Calculated properties

According to r²SCAN+DMFT at 600 K with a fixed double counting, chromium germanium carbide (R-3m) (double counting: fixed, bands: r2scan, kelvin: 600) has a smaller of the magnetic-ion shares of the valence and conduction band edge states in DMFT, taken as 0 when no gap exists or a wide band sets it of 0.00 %.